formula & system & theory & remark & result \\
\hline
reaction Ru(tmm)(CO)3* → Ru(CO)3* + tmm* on Ru(10-15) precovered with 8.9 CO per nm² & 1.69 nm² cell, tmm: trimethylenemethane & harmonic transition-state theory on optB88-vdW//rev-vdW-DF2 & the same calculation in rev-vdW-DF2 missed its lab check on clean surfaces' barriers; the saddle has no imaginary mode on a rigid slab; may be too fast, as any rise to the separated fragments isn't counted & log10 of the reactive sticking probability at 300 °C, assuming no blocking by the layer 0.0 \\
the reaction Rh(hfac)(CO)2* → Rh(CF3C(O)CC(CF3)O)(CO)2* + H* on Rh(111) precovered with 10.2 Si per nm² & 1.57 nm² cell, hfac: hexafluoroacetylacetonate & harmonic transition-state theory on r2SCAN+rVV10//rev-vdW-DF2 & the same calculation in rev-vdW-DF2 missed its lab check on clean surfaces' barriers; the barrier may be too high, as the path starts above the reactants' lowest state; the surface itself rearranges; the slab's lower magnetic state isn't used; may be too fast, as any rise to the separated fragments isn't counted & common logarithm of the reaction probability per molecule striking the surface from the gas at 300 °C 0.0 \\
CH$_3$OH* → CH$_3$O* + H* on Mo(110) already carrying 12.5 × 10¹⁴ CO/cm² & 1.12 nm² surface supercell & harmonic transition-state theory on RPBE//rev-vdW-DF2 & any barrier to entering the layer is left out & log10 of the reactive sticking probability at 300 °C, assuming no blocking by the layer -19.2 \\
HCOOH* dissociation to HCOO* and H* on Ir(211) with 1.6 preadsorbed methylcyclopentadienyl groups per nm² & 1.82 nm² surface supercell & harmonic transition-state theory on optB88-vdW//rev-vdW-DF2 & the same calculation in rev-vdW-DF2 missed its lab check on clean surfaces' barriers; any barrier to entering the layer is left out & log10 of the reactive sticking probability at 300 °C, assuming no blocking by the layer 0.0 \\